Task: estimate the BEEF-vdW result for Sb_Te (site 3 of 4) in CdHg₂Te₃ (space group Pmm2) (dopant: Sb, 8.33%).
Answer: theoretical gap between the highest occupied and lowest unoccupied levels 0.000 eV

Task: estimate the TASK result for V_Li⁰ in Li₂TiF₆ (space group P-31m) (supercell size: 27 atoms).
Answer: total spin moment per cell 1.001 μB and largest single-site spin moment (m_max) 0.154 μB

Task: estimate the HISS result for RhAuCu₁₄ (space group Amm2).
Answer: electronic density of states near the Fermi level (within about 0.4 eV) 0.240 states/eV per atom

Q: What does SCAN give for Fe_W in ZrNbW₄ (space group F-43m) (substituted fraction x = 1/16) (remark: doubtful: it includes the strain energy of another functional's geometry)?
A: The energy of substitution is 0.7 eV.

Q: What does r²SCAN give for a (100)-oriented Mg₂AgAlSe₄ surface (space group I-42m) (slab thickness = 5.9 Å)?
A: The surface energy σ is 0.7 J/m².

Q: What does r2SCAN+rVV10 give for S_O in antiperovskite Ba₃SnO (substituted fraction x = 1/8)?
A: The theoretical gap between the highest occupied and lowest unoccupied levels is 0.000 eV.

Task: estimate the mBEEF result for Ni_Hf in Hf₂Si (space group I4/mcm) (dopant: Ni, 25%).
Answer: electronic density of states near the Fermi level (within about 0.4 eV) 0.670 states/eV per atom

Task: estimate the SevenNet-0 (machine-learned potential) result for a neutral S-on-Te antisite (site 1 of 2) in Zn8S5SeTe2 (space group P3m1) (64-atom cell, from the pure elements).
Answer: formation energy E_f -0.9 eV

Q: What does HSEsol give for a (11-20)-oriented CaTlSbCl₆ surface (space group P312) (slab thickness = 7.0 Å)?
A: The valence band maximum below the vacuum level is 7.5 eV.

Task: estimate the HSE result for ZnGeAs₂ (space group P-4m2).
Answer: electronic density of states near the Fermi level (within about 0.4 eV) 0.023 states/eV per atom

Q: What does GGA-PBEsol give for a (10-11)-oriented YScO₃ surface (space group R-3) (slab thickness = 4.5 Å)?
A: The surface energy σ is 1.4 J/m².

Task: estimate the HSE result for an ultrathin sheet of GeSb₂Te₄ (space group Pbam) (2L).
Answer: valence band maximum below the vacuum level 4.5 eV

Q: What does GGA-PBEsol give for the (0001) surface of VCo3 (space group P63/mmc) (18.0 Å film) (remark: doubtful)?
A: The magnetic moment is 0.2 μ_B/atom.

Task: estimate the HSE result for the (10-10) surface of YScIr (space group P-62m) (12.2 Å film).
Answer: work function 2.9 eV

Task: estimate the LDA result for a (11-20)-oriented Zr₄AsN₂S surface (space group P-6m2) (slab thickness = 6.8 Å) (remark: doubtful: it includes the strain energy of another functional's geometry).
Answer: surface energy σ 2.1 J/m²

Q: What does GGA-PBEsol give for Br substituting for B in Cr2B (space group I4/mcm) (1 in 8)?
A: The electronic density of states near the Fermi level (within about 0.4 eV) is 0.878 states/eV per atom.

Q: What does HSEsol give for a (100)-oriented CsAgBiCl₆ surface (space group C2) (slab thickness = 3.6 Å) (remark: doubtful: the cells may differ in a second way, such as a distortion that only some of them made, so their differences needn't come from the stated change)?
A: The work function is 6.4 eV.

Q: What does r²SCAN give for V_Pd⁰ (site 2 of 4) in CaMg₂Pd₉ (space group P4/mmm) (supercell size: 24 atoms)?
A: The mean outward relaxation of the nearest neighbours around the defect is -0.034 Å and the largest displacement of a host atom is 0.070 Å.

Q: What does r²SCAN give for In₆Al₂Sb₃P₃As₂ (space group Cm)?
A: The excess enthalpy over a mechanical mixture of Amm2 In₃AlP₃As and Amm2 In₃AlSb₃As is 46.74 meV/atom.

Task: estimate the r2SCAN+D3(BJ) result for Br_Se (site 4 of 4) in AlSe (space group P6₃mc) (substituted fraction x = 1/24).
Answer: theoretical widest DOS gap near the Fermi level EF 1.208 eV and theoretical gap between the highest occupied and lowest unoccupied levels 0.000 eV

Task: estimate the rev-vdW-DF2 result for ZnSnS₃ (space group R-3).
Answer: cell volume per atom 22 Å^3/atom

Q: What does GGA-PBEsol give for HfTiSi₂O₈ (space group Immm)?
A: The formation energy per atom is -2.9 eV/atom.

Q: What does HSE give for Fᵢ⁰ in Sn₇SiGe₈ (space group P1) (32-atom cell, chemical potentials of the pure elements) (remark: doubtful: it includes the strain energy of another functional's geometry)?
A: The formation energy E_f is -2.4 eV.

Q: What does r²SCAN give for a (100)-oriented Li₂RaSnSe₄ surface (space group I-42m) (slab thickness = 10.7 Å)?
A: The EA is 3.8 eV.

Task: estimate the HSE06+D3 result for TaOI2 (space group C2/m).
Answer: CBM effective mass 0.80 mₑ

Task: estimate the r²SCAN result for Fe_Co in CaCo₂SiP (space group I4mm) (substituted fraction x = 1/10).
Answer: energy of substitution 0.4 eV

Q: What does PET-MAD-S 1.6 (machine-learned potential) give for Ba substituting for K (9-fold site) in K2HZnSbS4 (space group P-1) (1 in 8)?
A: The energy of substitution is -1.7 eV.

Task: estimate the PET-MAD-S 1.6 (machine-learned potential) result for a (100)-oriented SrPtZn surface (space group P4/nmm) (slab thickness = 8.7 Å).
Answer: surface energy σ 0.9 J/m²

Task: estimate the GGA-PBEsol result for Co₂NiPt₇Pd₂ (space group I4mm).
Answer: formation energy per atom -0.1 eV/atom

Task: estimate the PET-OMAD-S (machine-learned potential) result for a (11-20)-oriented Sc₂TeS surface (space group R3m) (slab thickness = 5.6 Å).
Answer: surface energy σ 1.0 J/m²

Task: estimate the SOGGA result for a (10-11)-oriented Fe₄Ni surface (space group R-3m) (slab thickness = 8.4 Å).
Answer: electronic density of states near the Fermi level (within about 0.2 eV) 1.153 states/eV per atom, spin polarization ratio near the Fermi energy -70.31 % and largest single-site spin moment (m_max) 2.894 μB

Task: estimate the PBEsol+SOC result for ErPdAsP (space group P4/nmm).
Answer: magnetic moment 0.6 μ_B/atom